Simulation summary

Task: estimate the DFT (PBEsol) result for 4H-gold [P6_3/mmc] (+0.75% uniaxial strain parallel to [0001]) (remark: doubtful: the k-mesh, or the interpolation on it, may be too coarse).
Answer: density of states within about 0.2 eV of the Fermi level 0.295 states/eV per atom

Task: estimate the DFT (PBE) result for Nb3Mo3CuAl [R3] (+1.2% shear, axes [11-20] and [0001]).
Answer: density of states within about 0.2 eV of the Fermi level 1.016 states/eV per atom, energy relative to the unstrained cell 0.701 meV/atom and shear stress 1.178 GPa

Q: What does DFT (r2SCAN) give for LaHg2 [P6/mmm] (-1% biaxial strain in the (0001) plane)?
A: The density of states within about 0.2 eV of the Fermi level is 0.764 states/eV per atom, the mean Fermi velocity is 4.731 10⁵ m/s, the energy relative to the unstrained cell is 1.842 meV/atom and the mean in-plane stress, positive in tension is -1.233 GPa.

Task: estimate the RPBE result for EuCd2Sb2 [P-3m1] (under an applied pressure of 6 GPa) (remark: doubtful).
Answer: density of states within about 0.2 eV of the Fermi level 0.035 states/eV per atom and spin polarisation near the Fermi level 71.67 %

Q: What does DFT (r2SCAN) give for Ti2Ag [I4/mmm] ((001) biaxial strain, ε = +2%)?
A: The density of states within about 0.2 eV of the Fermi level is 0.471 states/eV per atom, the mean Fermi velocity is 4.157 10⁵ m/s, the energy relative to the unstrained cell is 3.315 meV/atom and the mean in-plane stress, positive in tension is 1.678 GPa.

Task: estimate the vdW-DF-cx result for MoV [Cmmm].
Answer: density of states within about 0.2 eV of the Fermi level 0.837 states/eV per atom and mean Fermi velocity 5.290 10⁵ m/s

Q: What does r2SCAN+rVV10 give for TiPb2S4Se2 [P-3m1]?
A: The density of states within about 0.2 eV of the Fermi level is 0.414 states/eV per atom.

Q: What does DFT (PBEsol) give for Ni2Cu5 [R-3m] ((0001) biaxial strain, ε = -1.2%)?
A: The density of states within about 0.2 eV of the Fermi level is 0.515 states/eV per atom.

Q: What does WC give for TaNbNi6 [Pmm2]?
A: The density of states within about 0.2 eV of the Fermi level is 0.651 states/eV per atom.

Q: What does DFT (r2SCAN) give for ZrSi2 (zirconium disilicide) [I4/mmm]?
A: The density of states within about 0.2 eV of the Fermi level is 0.711 states/eV per atom and the mean Fermi velocity is 5.143 10⁵ m/s.

Q: What does DFT (r2SCAN) give for RuNiAl2 [Cmmm] (uniaxial [100] strain of +3%, laterally clamped)?
A: The density of states within about 0.2 eV of the Fermi level is 0.228 states/eV per atom.

Task: estimate the DFT (PBEsol) result for Ti2TaPd3Si3 [Amm2] (+3% shear, axes [010] and [100]).
Answer: density of states within about 0.2 eV of the Fermi level 0.482 states/eV per atom, energy relative to the unstrained cell 5.188 meV/atom and shear stress 3.774 GPa

Q: What does WC give for SnOS [P4/nmm]?
A: The density of states within about 0.2 eV of the Fermi level is 0.471 states/eV per atom.

Task: estimate the DFT (PBEsol) result for a sheet of ReSSe.
Answer: density of states within about 0.2 eV of the Fermi level 0.555 states/eV per atom and mean in-plane Young's modulus of the sheet 123.7 N/m

Q: What does DFT (LDA) give for CuCd4P3 [P-6m2] (at 1 GPa)?
A: The density of states within about 0.2 eV of the Fermi level is 0.310 states/eV per atom.

Q: What does DFT (r2SCAN) give for PtNi3Si4 [Pm] ((001) biaxial strain, ε = +0.75%)?
A: The density of states within about 0.2 eV of the Fermi level is 0.253 states/eV per atom, the energy relative to the unstrained cell is 1.332 meV/atom and the mean in-plane stress, positive in tension is 2.306 GPa.

Q: What does optB86b-vdW give for Mn3RuSi4 [R3] (under an applied pressure of 4 GPa)?
A: The density of states within about 0.2 eV of the Fermi level is 0.673 states/eV per atom, the spin polarisation near the Fermi level is -45.33 % and the largest spin moment on one atom is 0.931 μB.

Task: estimate the DFT (LDA) result for PtLiSb3 [I4mm].
Answer: density of states within about 0.2 eV of the Fermi level 0.492 states/eV per atom

Q: What does DFT (r2SCAN) give for HgSiSb2 [R3m]?
A: The density of states within about 0.2 eV of the Fermi level is 0.319 states/eV per atom.

Task: estimate the DFT (PBEsol) result for Pb2SbVO6 [Pmm2] (-0.5% uniaxial strain parallel to [010]).
Answer: density of states within about 0.2 eV of the Fermi level 0.307 states/eV per atom, spin polarisation near the Fermi level 80.82 %, largest spin moment on one atom 1.123 μB, energy relative to the unstrained cell 0.252 meV/atom and uniaxial stress, positive in tension -0.964 GPa

Q: What does DFT (r2SCAN) give for ZrVN2 [R-3m] (lattice parameters set to ZrTiN2 values)?
A: The density of states within about 0.2 eV of the Fermi level is 0.535 states/eV per atom and the mean Fermi velocity is 4.211 10⁵ m/s.

Q: What does DFT (PBE) give for Ge3Sn [P-4m2]?
A: The density of states within about 0.2 eV of the Fermi level is 0.067 states/eV per atom, the shear modulus (Hill average) is 33.84 GPa, the Young's modulus (Hill average) is 83.14 GPa, the elastic constant C11 is 99.47 GPa, the elastic constant C12 is 19.11 GPa and the elastic constant C13 is 34.30 GPa.

Q: What does DFT (PBE) give for SnH4 (stannane) [Cmcm]?
A: The density of states within about 0.2 eV of the Fermi level is 0.150 states/eV per atom.

Task: estimate the PBE+D3(BJ) result for HfTiCl6 [P312] (at 3 GPa).
Answer: density of states within about 0.2 eV of the Fermi level 0.674 states/eV per atom, spin polarisation near the Fermi level 99.71 % and largest spin moment on one atom 1.257 μB

Task: estimate the LAK result for alpha-manganese arsenide [P6_3/mmc].
Answer: density of states within about 0.2 eV of the Fermi level 0.416 states/eV per atom, mean Fermi velocity 5.707 10⁵ m/s, spin polarisation near the Fermi level 7.22 % and largest spin moment on one atom 3.641 μB
In the lab, it shows an ordered moment of 3.4 μB (NiAs type, for Mn).

Task: estimate the DFT (r2SCAN) result for simple cubic antimony.
Answer: density of states within about 0.2 eV of the Fermi level 0.477 states/eV per atom and mean Fermi velocity 16.10 10⁵ m/s

Q: What does vdW-DF-C09 give for Ta5AlSiC3 [R3m]?
A: The density of states within about 0.2 eV of the Fermi level is 0.342 states/eV per atom.

Q: What does DFT (PBE) give for TaWC2 [P4/mmm] ((001) biaxial strain, ε = -1.2%)?
A: The density of states within about 0.2 eV of the Fermi level is 0.396 states/eV per atom, the mean Fermi velocity is 8.355 10⁵ m/s and the mean in-plane stress, positive in tension is -10.84 GPa.

Task: estimate the DFT (r2SCAN) result for TiHf2Si6 [C222] (on the lattice of TiTa2Si6).
Answer: density of states within about 0.2 eV of the Fermi level 0.331 states/eV per atom

Q: What does DFT (PBE) give for B2 YZn ((111) biaxial strain, ε = -1%)?
A: The density of states within about 0.2 eV of the Fermi level is 1.145 states/eV per atom, the mean Fermi velocity is 2.960 10⁵ m/s, the energy relative to the unstrained cell is 1.986 meV/atom and the mean in-plane stress, positive in tension is -1.364 GPa.

Q: What does DFT (PBE) give for MnNiP2 [P-3m1]?
A: The density of states within about 0.2 eV of the Fermi level is 0.504 states/eV per atom, the spin polarisation near the Fermi level is -2.45 % and the largest spin moment on one atom is 1.994 μB.

Task: estimate the DFT (LDA) result for MnBN2 [P-3m1] (under an applied pressure of 8 GPa).
Answer: density of states within about 0.2 eV of the Fermi level 0.518 states/eV per atom, spin polarisation near the Fermi level -37.01 % and largest spin moment on one atom 0.363 μB